Simulation summary

## gaseous Ir(C2H4)(CO), name: carbonyl(ethylene)iridium
ωB97M-V without VV10//ωB97X-D3(BJ) results
dipole moment: 2.42 D

## an extra Cu atom in hydrogenated amorphous silicon nitride (SiN:H) with 20% H, charge +1, Fermi level at mid-gap, mean over cells' lowest sites
r2SCAN+rVV10 on r2SCAN geometries results
remark: not checked against measurements; the glass is a bond-switching model; the glass settled further in some cells; the guest binds to a flaw of the glass in some cells
solution energy (against bulk Cu): 1.45 eV
solution energy (against a free Cu atom): -2.68 eV

## α-cristobalite SiO2(101) surface with 4.9 NH2/nm², band of the scissor of NH2 bonded to Hf and Si (one mode per cell) at the reacting site after the step N-H* + Hf(NEtMe)4 → N-Hf(NEtMe)3* + HNEtMe, 1.6 nm² cell
DFT (PBEsol) results
remark: not checked against measurements; one of several forms of this termination; the product may have lower forms
infrared intensity (per cell, field normal to the surface): 8.3 km/mol

## the Si adatom on Si/W-terminated W5Si3-type W5Si3(101), ideal cut
RPBE results
remark: not checked against measurements; uses lower magnetic states in which it wasn't relaxed; another, rearranged cut of this plane is lower; this ideal face wouldn't be stable in equilibrium
effective formation energy (against the bulk, stoichiometric crystal at 300 °C): -0.31 eV

## HfRhSn [P-62c], r2SCAN structure
PBEsol + Boltzmann transport with a constant relaxation time results
remark: the same calculation in r2SCAN missed its lab check on Hall coefficients for a constant mean free path; so anisotropic that a polycrystal's value can lie far from the mean
ordinary weak-field Hall coefficient at 295 K (negative if electron-like) (field along a): -7.17 ×10⁻¹⁰ m³/C
ordinary weak-field Hall coefficient at 295 K (negative if electron-like) (field along c): -8.67 ×10⁻¹⁰ m³/C
ordinary weak-field Hall coefficient at 295 K (negative if electron-like) (averaged over directions): -7.67 ×10⁻¹⁰ m³/C

## BPSG with an atomic ratio B:P:Si = 3:2:14 (modeled as Si28B6P4O75), one NH3 molecule
r2SCAN on r2SCAN+rVV10 geometries results
remark: not checked against measurements; the glass is a bond-switching model; in some cells a lower path may be missing, or a structure isn't fully relaxed, or the barrier is only a lower bound for its path
barrier to diffusion (highest point of the easiest path through the glass, relative to the lowest site, median over 5 cells): 1.55 eV

## the gas-phase insertion Al(CH3)2Cl + SiCl2 → Al(SiCl3)(CH3)2
collision-limit rate theory on ωB97M-V//ωB97X-D3(BJ) results
remark: this method missed its lab check on rates; no saddle was found, and the real rate may be far lower; may be far slower at low pressure
log10 of an upper bound on the reaction probability per collision (300 °C, high-pressure limit): -0.3
log10 of an upper bound on the reaction probability per collision (400 °C, high-pressure limit): -0.8

## the reaction Ti(cyclo[CCHCHCHCH])Cl3* → TiCl3* + cyclo[CCHCHCHCH]* on Al-terminated γ-TiAl(110)
harmonic transition-state theory on rev-vdW-DF2 results
remark: this method missed its lab check on barriers
log10 of the forward rate constant in s⁻¹ (200 °C): 7.1
log10 of the forward rate constant in s⁻¹ (300 °C): 8.2
log10 of the forward rate constant in s⁻¹ (400 °C): 8.9
log10 of the backward rate constant in s⁻¹ (300 °C, per site at unit coverages): 10.8

## 4H-SiC (P63mc) doped with arsenic to 1.0×10²¹ cm⁻³ (2.08% of the carbon sites), periodic array of neutral dopants, site beside 4 Si (hexagonal), at the undoped r2SCAN lattice, site symmetry 3m, no spin-orbit coupling
DFT (r2SCAN) results
remark: not checked against measurements; another form is close in energy, and other methods may prefer it
shift on doping of the lowest level into which the conduction band edge splits: -0.323 eV
spectral weight of the lowest level into which the conduction band edge splits: 26 %
shift on doping of the second-lowest level into which the conduction band edge splits: -0.007 eV
spectral weight of the second-lowest level into which the conduction band edge splits: 72 %

## 4H-silicon carbide [P63mc, hexagonal], interstitial Ti atom, 4H polytype, charge +3, spin 1/2, about Cs symmetry, nucleus: Si with 4 C at 1.77 to 2.13 Å and 1 Ti at 2.23 Å, 2.23 Å from the atom with the most spin
PBEsol on HSE06 geometries results
remark: a mean over unlike nuclei or directions; the isotropic part lacks core polarization
isotropic ²⁹Si hyperfine coupling a: -21.3 MHz
axial ²⁹Si hyperfine coupling b (A∥ = a + 2b): -4.65 MHz

## amorphous Al2O3 with 7.2 OH/nm², reaction O-H* + CoCp(CO)2 → O-Co(CO)2* + CpH (CoCp(CO)2 = dicarbonyl(cyclopentadienyl)cobalt), 1.11 nm² cell, gas at 10 Pa
transition-state theory on HSE06-D3(BJ)//r2SCAN+rVV10 results
remark: r2SCAN+rVV10 missed its lab check on sticking probabilities; includes a surface proton's move; one patch of a glass that a learned potential made; the slab has a lower form
log10 of the net rate per site in s⁻¹, ignoring competing reactions (150 °C): -8.8
log10 of the net rate per site in s⁻¹, ignoring competing reactions (250 °C): -7.4
log10 of the net rate per site in s⁻¹, ignoring competing reactions (350 °C): -6.4
log10 of the net rate per site in s⁻¹, ignoring competing reactions (450 °C): -5.6

## amorphous HfO2 with 6.7 OH/nm², reaction O-Hf(NMe2)3* + H2O → O-Hf(NMe2)2(OH)* + HNMe2 (co-reactant's ligand exchange; following O-H* + Hf(NMe2)4 → O-Hf(NMe2)3* + HNMe2; the grafted Hf is bonded to one O and one OH of the surface), 1.19 nm² cell
HSE06-D3(BJ)//r2SCAN+rVV10 results
remark: not checked against measurements; one patch of a glass that a learned potential made
adsorption energy before reaction (negative if bound): -0.78 eV
reaction energy (from the separated reactants to the separated products): -0.80 eV
reaction energy (from the separated reactants to the adsorbed products, before desorption): -1.34 eV
desorption energy of the gaseous product: 0.54 eV

## amorphous AlF3, reaction Al* + 3 F* + 3 HCl(g) → Al vacancy + AlCl3(g) + 3 HF(g) at a top Al atom (originally bonded to 5 F), 1.39 nm² cell
HSE06-D3(BJ)//r2SCAN+rVV10 results
remark: r2SCAN+rVV10 missed its lab check on which materials etch; one site of one small amorphous model
overall reaction energy per atom removed: 4.40 eV

## polar o-Hf0.5Zr0.5O2 with 12.5% of the cations replaced by Ti, stress-free, one quasi-random Hf14Zr14Ti4O64 cell, single domain, axis 1 the long one and 3 along the polarization as counted from fluorite
DFT (PBEsol) results
remark: not checked against measurements; uncertain, as one strain is very soft; functionals disagree widely
piezoelectric constant d33: -3.2 pm/V

## the aqueous equilibrium [Zr(OH)4(H2O)2] + NH2OH ⇌ [Zr(NH2O)(OH)3(H2O)2] + H2O, ligand, in any protonation state: hydroxylamine
ωB97M-V/SMD//B3LYP-D4 with 12 explicit outer waters plus a DLPNO-CCSD(T) correction found without them results
remark: not checked against measurements, and ωB97M-V/SMD's mean absolute error on binding constants is 1.8 log units
log10 of the equilibrium constant at 25 °C: 4.1

## bare CoSi2(111), ending in a Si-Co-Si trilayer, C atom (bonded to O and 2 C, and to Co of the surface) of intact adsorbed acetylacetone (enol), coverage 0.91 per nm²
RPBE ΔSCF on r2SCAN+rVV10 geometries results
remark: its lab check passed, but had no case like this
core-level C 1s binding energy (from the Fermi level, calibrated to one measured line): 285.35 eV